{"compound": "free-standing (001) slab of tetragonal (P42/nmc) HfO₂ with 4 cation layers", "system": "indexed on a 3.6 × 3.6 × 5.2 Å cell, with 2 × (O replaced by 2 F) on each face per 25 Å² cell", "method": "PBEsol on r²SCAN+rVV10 geometries", "remark": "not checked against measurements; the film left that phase as it relaxed, and what it became depends on the search", "surface excess energy per unit area, averaged over the top and bottom surfaces and referenced to the crystal and free HF and H₂O at 0 K [J/m2]": -1.215, "energy with respect to the bulk monoclinic (P21/c) phase and isolated HF and H₂O molecules at 0 K [meV per cation]": -347.3, "formation energy of the F-substituted slab from the clean slab and HF with loss of H₂O, per O replaced by 2 F (negative if favourable) [eV]": -2.097, "absolute vacuum-level difference between the two surfaces [eV]": 0.01}
{"compound": "pristine β-Ga₂O₃(010)", "system": "reaction Ga* + SiBr4(g) → [1 Si in Ga's place, with 1 Br adsorbed]* + GaBr3(g) at a top Ga atom (originally bonded to 3 O), 1.37 nm² cell", "method": "rev-vdW-DF2//r²SCAN+rVV10", "remark": "not checked against measurements; the surface is metastable, as it has a lower form", "calculated reaction energy of the conversion reaction [eV]": -3.76}
{"compound": "reactant-side complex (gas-phase protolysis, WOF₄ + N₂H₄ → WO(NH₂NH)F₃ + HF)", "system": "singlet", "method": "PW6B95-D3(BJ)//ωB97X-D3(BJ)", "remark": "not checked against measurements", "H(298 K) − ΣH(free reactants, 298 K) [kJ mol⁻¹]": -105.4}
{"compound": "NiSi₂ (nickel disilicide)", "system": "open step along [11-2] on the (111) surface, fluorite structure, unreconstructed, terrace ending in a whole Si-Ni-Si layer, one layer high, from the vicinal (021) surface with terraces 3.8 Å wide, lowest-energy edge termination in PBEsol at midway chemical potentials, whose least coordinated atom is Si with 6 neighbours, with 1 more Si atom per period than the crystal and its terraces would have", "method": "LDA on rescaled PBEsol geometries", "remark": "the same calculation in r2SCAN+rVV10 missed its lab check", "step energy per repeat unit at the midpoint of the pure-element chemical potential limits [meV]": 1196, "formation energy per unit length of step edge (chemical potentials centered between the pure-element bounds) [meV/Å]": 182.0, "step energy per repeat unit under Ni-rich conditions (Δμ_Ni = 0 relative to elemental Ni) [meV]": 1541, "step energy per repeat unit under Si-rich conditions (Δμ_Si = 0 relative to elemental Si) [meV]": 850}
{"compound": "the reaction CCHCHCHCHCC* + O* → CCHCHCCHCC* + OH* on Ru(10-15)", "method": "harmonic transition-state theory on rev-vdW-DF2", "remark": "this method missed its lab check on barriers; the barrier may be far too high, as the path may not begin at the reactant's lowest pose", "base-10 logarithm of the per-site forward rate constant in s⁻¹ at 200 °C and unit coverages": -1.5, "base-10 logarithm of the per-site forward rate constant in s⁻¹ at 300 °C and unit coverages": 1.2, "base-10 logarithm of the per-site forward rate constant in s⁻¹ at 400 °C and unit coverages": 3.1, "log10 of the reverse rate coefficient in s⁻¹ per surface site at 300 °C, for unit coverages of the reacting species": 0.2}
{"compound": "the reaction cyclo[CH2CH2CH2CH2CH2CH2CH2CH2]* → cyclo[CH2CH2CH2CH2CH2CH2CH2CH]* + H* on Rh(111)", "method": "RPBE//rev-vdW-DF2", "E_a,app (from the gas-phase reactant) [eV]": 1.42}
{"compound": "Li–Bi pair (neutral atoms, isolated)", "system": "lowest electronic state found, spin-unrestricted", "method": "scalar-relativistic r²SCAN", "difference between the numbers of majority- and minority-spin electrons at 0.9 Å": 0.00, "difference between the numbers of majority- and minority-spin electrons at 1 Å": 0.00, "difference between the numbers of majority- and minority-spin electrons at 1.1 Å": 0.00, "difference between the numbers of majority- and minority-spin electrons at 1.2 Å": 0.00, "difference between the numbers of majority- and minority-spin electrons at 1.3 Å": 0.00, "difference between the numbers of majority- and minority-spin electrons at 1.4 Å": 0.00}
{"compound": "gas-phase dissociative ionization e⁻ + Mo(NtBu)(OH) → Mo(NtBu) + OH⁺ + 2 e⁻", "method": "r²SCAN-D4//ωB97X-D3(BJ)", "remark": "not checked against measurements; a ground state's spin is unsure", "thermochemical onset at 0 K [eV]": 18.39}
{"compound": "glassy InGaZnO₄", "system": "O atom (neighbours Zn at 2.07 Å (which has 4 O), In at 2.20 Å (5 O), In at 2.29 Å (5 O), In at 2.36 Å (5 O); 2.4 Å from the defect) at an O vacancy holding one H (charge -1; as H on metal; the missing O was bonded to 3 In; nearest metals In at 1.9 Å, In at 2.0 Å, In at 2.2 Å, Zn at 3.0 Å and In at 3.1 Å)", "method": "LAK ΔSCF on r²SCAN geometries", "remark": "not checked against measurements; a learned potential made the glass; it may ionize in a larger cell; metals trap two of the electrons, and in HSE06 such forms are almost never as stable as charge +1; without the cell's charged background, about 0.2 eV higher per unit of positive charge", "core-electron binding energy shift ΔCEBE of O 1s from the O mean in the defect-free film [eV]": -0.66}
{"compound": "TiSi₂ (titanium disilicide)", "space_group": "Fddd, no. 70", "system": "Cl trapped at a vacancy of Ti, Cl next to 4 Ti and 6 Si, one Si atom moved from its own site to a site of Ti", "method": "r²SCAN", "Bader charge on Cl [e]": -0.78, "V_Bader(Cl) [Å3]": 17.3}
{"compound": "anatase TiO2", "system": "(112) film at +1% biaxial strain, space group C2/c", "method": "DD-PBE0 on r²SCAN+rVV10 geometries", "remark": "not checked against measurements", "calculated energy gap [eV]": 3.48}
{"compound": "alpha-quartz SiO2", "space_group": "P3221", "system": "P on O's site, charge +1, spin 1, about C1 symmetry, nucleus: O with 2 Si at 1.62 to 1.63 Å, 2.87 Å from the atom with the most spin", "method": "r²SCAN on HSE06 geometries", "remark": "the ground state is unsure; in a test radical the isotropic part was over 25% off the all-electron value", "isotropic part of the ¹⁷O hyperfine tensor [MHz]": -19.3, "¹⁷O anisotropic HFCC A_aniso (A∥ = A_iso + 2A_aniso) [MHz]": -4.52}